DFT results

compound & symmetry & system & functional & remark & result & experiment \\
\hline
ordered In$_{0.6}$Al$_{0.4}$As & R3m & +4.5% axial strain in the [0001] direction & vdW-DF3-opt1 & - & volume 26.9 Å³ per atom & - \\
ordered Ta$_{0.5}$Nb$_{0.5}$W & Imm2 & - & MACE-MPA-0 (machine-learned potential) & - & volume 17.0 Å³ per atom & - \\
Se2 Te1 Y2 & P$\bar{3}$m1 & - & MACE-MPA-0 (machine-learned potential) & - & G$_{H}$ 17.29 GPa; Young's modulus (Voigt–Reuss–Hill average) 46.77 GPa; elastic tensor component C$_{11}$ 75.03 GPa; elastic tensor component C$_{12}$ 46.69 GPa; elastic tensor component C$_{13}$ 42.90 GPa; elastic tensor component C$_{33}$ 64.72 GPa & - \\
ordered Ge$_{0.5}$Si$_{0.5}$O$_{2}$ & Cmmm & - & DD-PBE0 & - & calculated band gap 6.10 eV & - \\
Ag1 Ba2 & I4/mmm & - & BLYP & doubtful: it relaxed to a cell whose proportions differ from the given one's by over 8% & volume 42.6 Å³ per atom & - \\
O8 V2 Zn3 & P$\bar{1}$ & at 5 GPa & r2SCAN & - & unit-cell edge length a 5.147 Å; cell parameter along the b axis 5.144 Å; c 6.601 Å; volumetric mass density 4.740 g/cm3; average distance from each atom to its closest neighbor 1.760 Å; shortest bond length from V to its first coordination sphere 1.669 Å & O8 V2 Zn3 (Cmce) at ambient pressure: density 5000 kg/m³ \\
Al1 Cu1 Ni2 & P4/mmm & - & PET-OMat-S (machine-learned potential) & without LO-TO splitting & highest phonon wavenumber at q = 0 (without LO–TO splitting) 320 cm^-1 & - \\
Al7NAs6 & R3m & - & PBEsol & - & volume 20.9 Å³ per atom & - \\
Bi6 O8 S1 & R$\bar{3}$ & - & optPBE-vdW & - & directionally averaged hole effective mass (harmonic mean) 1.819 mₑ & - \\
TaV3Ge2C2 & P3m1 & - & r2SCAN & - & ΔE$_{f}$ -0.55 eV atom⁻¹ & - \\
La4 O8 Pd3 & I4/mmm & -0.8% equibiaxial strain in (001) & r2SCAN & - & wavenumber of the lowest-lying optical phonon at the Brillouin zone centre (negative if imaginary) 28.00 cm^-1 & - \\
In4 La1 Y1 & F$\bar{4}$3m & - & HSE06 & - & volume 26.3 Å³ per atom & - \\
C4 Mo2 Ta1 W1 & P3m1 & - & BLYP & - & density of electronic states g(E) within roughly 0.2 eV on either side of the Fermi level 0.341 states/eV per atom & - \\
As1 Br2 La2 & C2/m & - & r2SCAN+D3(BJ) & - & density of electronic states g(E) within roughly 0.4 eV on either side of the Fermi level 0.335 states/eV per atom; maximum zone-centre phonon frequency ω$_{max}$ of the modelled cell 195.3 cm^-1 & - \\
Cs6B2S5O & Pm & - & r2SCAN & - & average nearest-neighbor distance for oxygen atoms 1.327 Å; average nearest-neighbor distance for sulfur atoms 1.859 Å & - \\
Cd1 In6 Y3 Zn2 & C2/m & -1% axial strain in the [010] direction & PET-OMAD-S (machine-learned potential) & without LO-TO splitting & highest phonon wavenumber at q = 0 (without LO–TO splitting) 185 cm^-1 & - \\